First-principles data

Within DFT-r2SCAN, Ag7Sn3 (C2/m) is found to have a lattice constant a of 15.59 Å, a lattice constant b of 4.193 Å, a lattice constant c of 6.068 Å, a density of 9.501 g/cm³, a mean distance to the nearest neighbour of 2.959 Å and a β of the conventional cell of 101.7 °. Cl substituting for O in Cs2TeO2F4 (C2/m) (1 in 8) was studied in DFT-r2SCAN, where its lattice constant a equals 11.13 Å, its lattice constant b equals 6.363 Å, its lattice constant c equals 5.170 Å, its mean distance from the doped site to its nearest neighbour equals 2.674 Å and its change in volume per atom equals 4.956 %. A Ga atom occupying an Al lattice site (Ga_Al) (site 2 of 3) in triclinic InAl3P3As (P1, No. 1) (1 in 12) was studied in BEEF-vdW (remark: doubtful: it includes the strain energy of another functional's geometry), where its substitution energy equals 0.4 eV. Within BEEF-vdW, a (100) slab of tetragonal PtNi3Al4 (I4/mmm, No. 139) (4.1 Å film) is found to have a work function of 5.0 eV. A neutral N-site vacancy (V_N) in orthorhombic Hf2N (Pnnm, No. 58) (24-atom cell) was studied in DFT-r2SCAN, where its mean outward shift of the defect site's first shell of neighbours equals 0.038 Å and its largest shift of a host atom equals 0.062 Å. Within DFT-PBEsol, CsCl-type CsAu (remark: doubtful) is found to have a static dielectric constant of 10. Within r²SCAN+D3(BJ)+SOC, a (110) slab of tetragonal Hf2NbAg (P4/mmm, No. 123) (7.1 Å film) (remark: doubtful: it includes the strain energy of another functional's geometry) is found to have a surface energy of 2.3 J/m2. A (10-11) slab of hcp Ru (6.1 Å film) was studied in DFT (LDA), where its density of states within about 0.2 eV of the Fermi level equals 1.474 states/eV per atom. A (010) slab of orthorhombic GeO2 (Pna2_1, No. 33) (10.8 Å film) was studied in DFT-HSE06, where its electron affinity equals 5.1 eV. A (100) slab of tetragonal PbTe3 (P4/nmm, No. 129) (13.4 Å film) was studied in DFT-HSE06 (remark: doubtful), where its work function equals 4.6 eV. Al substituting for Ga in Ti10Ga6N (P-31m) (8.33% Al) was studied in vdW-DF3-opt2, where its density of states within about 0.4 eV of the Fermi level equals 0.941 states/eV per atom. rhombohedral Ca2LaFeO6 (R-3, No. 148) was studied in DFT-r2SCAN (remark: not the ground state), where its largest spin moment on one atom equals 2.563 μB. A (11-20) slab of trigonal SrRu2O6 (P-31m, No. 162) (5.2 Å film) was studied in DFT-HSE06, where its ionization potential equals 5.9 eV. Neutral Al on the Ti site (Al_Ti) in rhombohedral TiAgAl3 (R3m, No. 160) (35-atom cell) was studied in DFT-r2SCAN, where its density of states within about 0.4 eV of the Fermi level equals 0.454 states/eV per atom. rhombohedral Sn4BiTe5 (R-3m, No. 166) was studied in DFT-r2SCAN, where its lattice constant a equals 4.603 Å and its lattice constant c equals 53.14 Å. A (10-11) slab of rhombohedral NiCu (R-3m, No. 166) (4.3 Å film) was studied in DFT-HSE06 (remark: doubtful), where its work function equals 4.3 eV. Within DFT-r2SCAN, a Hg atom occupying an In lattice site (Hg_In) (site 1 of 3) in trigonal Sc2In3GaN6 (P3m1, No. 156) (1 in 9) is found to have a substitution energy of 3.5 eV. Within r²SCAN+rVV10, a Sc atom occupying a Ti lattice site (Sc_Ti) in ilmenite NiTiO3 (R-3, No. 148) (1 in 8) (remark: not the ground state) is found to have a substitution energy of 1.0 eV. A (010) slab of monoclinic InGa2BAs4 (Cm, No. 8) (7.8 Å film) was studied in HSE03, where its electron affinity equals 4.0 eV. Within r²SCAN+SOC, a (110) slab of orthorhombic BaPtPdAl2 (Cmme, No. 67) (4.5 Å film) (remark: doubtful) is found to have a density of states within about 0.2 eV of the Fermi level of 0.488 states/eV per atom. CaSn2O3 (Pnma) was studied in SevenNet-0+D3(BJ) (machine-learned potential), where its lowest optical phonon at the zone centre (negative if imaginary) equals 15.32 cm⁻¹. Within DFT-PBEsol, a neutral As vacancy in InAl4P4As (R3m) (40-atom cell) (remark: doubtful: the moment doesn't fit the electron count, so bands are partly filled on this k-mesh) is found to have a calculated gap between filled and empty levels of 0.000 eV. A neutral Tl vacancy (4-fold site) in Tl2CuAsO4 (P21) (32-atom cell) was studied in AM05, where its calculated widest gap near the Fermi level equals 2.372 eV and its calculated gap between filled and empty levels equals 0.000 eV. Within rVV10, a neutral Ag-on-Au antisite in Au2Ag7InSn2 (Amm2) (36-atom cell, from the pure elements) (remark: doubtful: it includes the strain energy of another functional's geometry) is found to have a formation energy of 0.1 eV.